First-principles data

Ti₂ZnGe₃ (Amm2), ε_biax = -1% in the (100) plane
functional: r²SCAN
volume: 15.5 Å3/atom

In₂AlGaS₄ (I-42m)
functional: DFT-LDA
heat of formation: -0.80 eV/atom

Mg5S4Te (I-4m2), +2.25% biaxial strain in the (001) plane, other dimensions held
functional: HSE
mean nearest-neighbour (NN) spacing: 2.535 angstrom
minimum first-shell distance around Te: 2.770 angstrom
maximum distance from Te to its first-shell neighbors: 2.770 angstrom

SnPSe (Immm)
functional: optPBE-vdW
remark: doubtful: the gap is so narrow that the bands may be inverted
electron effective mass: 0.33 m0